{"compound": "CdTe", "space_group": "F-43m, #216", "system": "in tension along [100], other stresses relaxed", "method": "r²SCAN", "distance between the Cd-Te neighbours that the load stretches most (at 27.5% tensile strain) [Å]": 2.981, "distance between the Cd-Te neighbours that the load stretches most (at 30% tensile strain) [Å]": 3.002}